Simulation summary

hexagonal Ti4V2Au5C5(0001) [P63/mmc] / r2SCAN meta-GGA / surface formation energy: 0.88 J m⁻²
tetragonal BaMgI4(103) [I41/a] / r2SCAN+rVV10 / surface formation energy: 0.26 J m⁻²
cubic Mo3N4(211) [Pm-3m] / DFT (PBEsol) (remark: perhaps lowered by a distortion) / surface formation energy: 1.24 J m⁻²
double perovskite Cs2TlAgCl6(311) / r2SCAN+rVV10 / surface formation energy: 0.35 J m⁻²
Cs2Cu3O2Br [P-3m1], (01-14) surface / r2SCAN+rVV10 / surface formation energy: 0.54 J m⁻²
orthorhombic ZrGeSi(113) [Fdd2] / r2SCAN meta-GGA / surface formation energy: 1.50 J m⁻²
tetragonal Nb3Mo3Hg(001) [P4/nmm] / r2SCAN meta-GGA / surface formation energy: 0.57 J m⁻²
monoclinic LiGdHg7Zn7Se8S8(010) [Cm] / r2SCAN+rVV10 / surface formation energy: 0.45 J m⁻²
MgScInS4 [Imma], (121) surface / r2SCAN+rVV10 / surface formation energy: 0.83 J m⁻²
CuSc2SbTe2 [P2/m], (001) surface / r2SCAN+rVV10 / surface formation energy: 0.21 J m⁻²
MgGaBO4 [Imma], (011) surface / r2SCAN meta-GGA (remark: may be polar) / surface formation energy: 1.38 J m⁻²
Ba6Al2Te3O18 [Immm], (011) surface / r2SCAN meta-GGA / surface formation energy: 0.89 J m⁻²